Simulation summary

We ran r2SCAN+rVV10 on the reaction Se-Se + H2 → Se-H + H-Se of one molecule with one Se-Se bond in vitreous As<sub>2</sub>Se<sub>3</sub> (at one 2.37 Å bond picked as typical, with the attacked Se bonded to 1 Se and 1 As, and the leaving Se to 1 Se and 1 As at an angle of 101° to the bond, with the molecule beside it, before it reacts) (remark: a learned potential made the glass) and found that its Bader charge of the attacked Se is -0.16 e, its Bader charge of the leaving Se is -0.16 e, its Bader charge of the molecule's attacking H is -0.01 e and its Bader charge of the transferred H is -0.01 e.